Computed values

| Formula | Space group | Theory | Result |
|---|---|---|---|
| MgTi₈O₁₆ | P1, triclinic | r2SCAN+U | rate of change of the band gap with pressure -37.3 meV/GPa; theoretical slope of E_g versus the natural logarithm of volume 6.13 eV; theoretical change in the smallest direct energy gap per unit volumetric strain 5.80 eV; volume dependence of the magnetic moment, ∂ln m/∂ln V -0.35; K 164 GPa |
| ScZr₂Ru₄Al | R3̄m, rhombohedral | r2SCAN | theoretical electronic band gap 0.00 eV |
| lanthanum gallogermanate | P321, trigonal | r2SCAN | elastic stiffness constant C11 204 GPa; elastic stiffness constant C12 118 GPa; elastic stiffness constant C13 104 GPa; elastic stiffness constant C33 270 GPa; elastic stiffness constant C44 53.8 GPa; elastic stiffness constant C14 -13.5 GPa |
| Cs₂FeCuH₆ | P3̄m1, trigonal | r2SCAN | minimum iron–hydrogen bond distance d_min 1.63 Å; minimum copper–hydrogen bond distance d_min 1.86 Å; minimum cesium–hydrogen bond distance d_min 3.16 Å |